Simulation summary

Within CHGNet 0.3.0 (machine-learned potential), AlGaV2Se8 in C2 ((001) biaxial strain, ε = +0.75%) is found to have a volume of 28.8 Å³ per atom.
Within WC, SnC in P6_3/mmc is found to have a volume of 15.7 Å³ per atom.